DFT results

Task: estimate the r²SCAN ΔSCF on r²SCAN+rVV10 geometries result for an F atom (bonded to Hf of the surface) of reacted MoF6 (split into F5Mo (on Hf and O) and F (on Hf)) on fluorinated monoclinic HfO2(001) with 7.6 × 10¹⁴ bridging F atoms/cm² (coverage 0.95 per nm²) (remark: not checked against measurements; one of several forms of this termination; the surface is metastable, as it has a lower form; other products may be lower).
Answer: E_B(F 1s) − E_B(F 1s, F bonded to Mo in MoF6 gas) -3.22 eV, initial-state term of ΔE_B(F 1s) relative to F attached to Mo in MoF6 gas -2.35 eV and screening contribution to the F 1s binding energy shift with respect to F bound to Mo in gaseous MoF6 -0.87 eV

Task: estimate the DFT-r2SCAN result for an O atom (bonded to 1 Ga and 3 Zn; 3.66 Å from the defect) at an O vacancy holding one H (charge -1; as H on metal; the missing O was bonded to 2 Ga and 2 Zn; nearest metals Ga at 1.8 Å, Zn at 2.1 Å, Zn at 2.1 Å, Ga at 2.4 Å and Ga at 3.3 Å) in amorphous ternary oxide containing gallium and zinc in a mole ratio of 2 to 1 (remark: such values missed their lab check; a learned potential made the glass; metals trap two of the electrons; includes a lasting rearrangement of the glass).
Answer: ¹⁷O quadrupolar coupling constant C_Q -4.07 MHz and asymmetry parameter of the nuclear quadrupole interaction 0.49

Q: What does DFT-r2SCAN give for a Zn atom (bonded to 4 O; 2.87 Å from the defect) at interstitial H (charge +1; as a hydroxyl; nearest metals In at 2.5 Å, Ga at 2.5 Å, Zn at 2.9 Å, In at 2.9 Å and In at 3.1 Å) in amorphous indium gallium zinc oxide with an atomic ratio of In:Ga:Zn = 5:1:3 (remark: not checked against measurements; a learned potential made the glass; includes a lasting rearrangement of the glass; without the cell's charged background, about 0.2 eV higher per unit of positive charge; with the core hole its sign may differ)?
A: The initial-state contribution to the Zn 1s binding energy shift from the average over Zn atoms in the defect-free film is 0.51 eV and the Zn 1s BE shift (initial state only, same atom, defective minus pristine) is 0.13 eV.

Task: estimate the HSE06 on r²SCAN+rVV10 geometries result for a freestanding ZrO2 membrane with (001) faces and 6 cation layers, derived from the polar oIII polymorph (Pca2_1) (polar axis c, with 1 HF taken up on each face per 27 Å² cell, faces named by its polarization as cut) (remark: not checked against measurements; the film left that phase as it relaxed, and what it became depends on the search; rough, as the bare film leaves this phase).
Answer: binding energy per adsorbed HF relative to the pristine film (negative for favorable binding) -2.167 eV

Q: What does harmonic transition-state theory on RPBE//rev-vdW-DF2 give for the reaction CH3CCHCCH2* → CH2CCHC* + CH3* on Co/Si-terminated CoSi2(110)?
A: The decadic logarithm of the forward rate coefficient in s⁻¹ at 200 °C is -4.9, the decadic logarithm of the forward rate coefficient in s⁻¹ at 300 °C is -1.7, the decadic logarithm of the forward rate coefficient in s⁻¹ at 400 °C is 0.6 and the common logarithm of the rate constant of the back reaction in s⁻¹ per site, at 300 °C and unit coverages is 4.9.

Q: What does DFT-r2SCAN give for the Si_Ga-V_Ga associate in 3C-GaP (charge -2) (remark: such values missed their lab check, which had only other elements; one k-point can split like atoms by about 0.3 eV)?
A: The initial-state ΔBE(P 2p) vs. defect-free crystal (single atom at r = 1.1 Å from defect center) is -0.94 eV, the ΔE_B(P 2p) relative to the perfect crystal (initial state, mean of 2 atoms 2.9 Å from the defect centre) is -1.38 eV, the ΔE_B(P 2p) relative to the perfect crystal (initial state, mean of 2 atoms 3.0 Å from the defect centre) is -0.15 eV, the ΔE_B(Ga 2p) relative to the perfect crystal (initial state, mean of 2 atoms 3.2 Å from the defect centre) is -0.53 eV, the ΔE_B(Ga 2p) relative to the perfect crystal (initial state, mean of 2 atoms 3.3 Å from the defect centre) is -0.61 eV and the initial-state ΔBE(P 2p) vs. defect-free crystal (single atom at r = 3.8 Å from defect center) is -1.42 eV.

Task: estimate the HISS result for the In_Si-Fe_i associate in Si-I (net spin 4 μB at charge +1 and 3 μB at charge 0) (remark: this method missed its lab check).
Answer: (+/0) thermodynamic transition level above the valence band edge 0.26 eV and (+/0) thermodynamic transition level below the conduction band edge 1.16 eV

Task: estimate the DFT-HSE06 result for zinc on the hafnium site near the interface of a-HfO2 on a-In3GaZn2O8 (0.9 Å into the amorphous HfO2 from interface 2, at a site bonded to 8 O) (remark: one site in one model; a metastable level; includes a wider rearrangement of the stack; involves a charge at which the stack's own anions bond to each other; this method missed its lab check).
Answer: ε(0/-1) − E_VBM, a-In3GaZn2O8 2.01 eV, trap level (0/-1) below E_C of a-In3GaZn2O8 0.25 eV, ε(0/-1) − E_VBM, a-HfO2 1.96 eV and trap level (0/-1) below E_C of a-HfO2 3.59 eV

Task: estimate the r²SCAN+rVV10 on r²SCAN geometries result for one impact of a neutral 25 eV Ar atom on α-cristobalite SiO2(101), 2.4 nm⁻² OSiMe3 + 2.4 nm⁻² OH (incident along the normal, aimed at a point 0.1 Å from the highest Si atom, on a line that passes 0.87 Å from H 2.2 Å above the top and 1.28 Å from C 1.2 Å above the top, slab at 0 K, at the moment of the greatest force on the projectile) (remark: not checked against measurements; one trajectory, not a mean).
Answer: potential energy referenced to the undisturbed surface and a distant projectile 13.14 eV

Q: What does HSE06 on r²SCAN geometries give for an O atom (bonded to 1 In, 1 Ga and 2 Zn; 3.38 Å from the defect) at interstitial H (charge -1; as a hydroxyl; nearest metals Zn at 2.3 Å, Zn at 2.4 Å, Zn at 2.5 Å, In at 2.9 Å and Zn at 2.9 Å) in amorphous indium gallium zinc oxide with an atomic ratio of In:Ga:Zn = 5:1:6 (remark: such values missed their lab check; a learned potential made the glass; it may ionize in a larger cell; metals trap two of the electrons, and in HSE06 such forms are almost never as stable as charge +1; includes a lasting rearrangement of the glass)?
A: The ¹⁷O quadrupolar coupling constant C_Q is -4.47 MHz.

Q: What does RPBE give for diffusion of the Si self-interstitial along the coincidence interface of Si-terminated CoSi2(111) with Ta-terminated WC-type TaN(0001) (matched at 7:12 surface cells, rotated by 10.9°, TaN strained by -2.2% and -2.2%) (remark: the same calculation in r2SCAN missed its lab check; an idealized interface; may depend on the cell's width; the defect's lowest form includes an antisite, and might come apart)?
A: The E_seg relative to the same defect in bulk CoSi2 (negative = bound) is -0.71 eV.

Task: estimate the DFT-HSE06 result for an O vacancy near the interface of orthorhombic Hf0.5Zr0.5O2(100) on amorphous Al2O3 (0.1 Å into the amorphous Al2O3 from interface 2, at a site bonded to 2 Al + 1 Hf + 1 Zr) (remark: one site in one model; the glass itself may hold the carrier; this method missed its lab check; includes rebonding).
Answer: optical (-1 → 0) transition level above the o-Hf0.5Zr0.5O2 VBM 4.05 eV, reorganization energy in the final charge state, q = -1 → 0 0.94 eV and configuration coordinate displacement ΔQ for the 0/-1 transition 7.4 amu^½ Å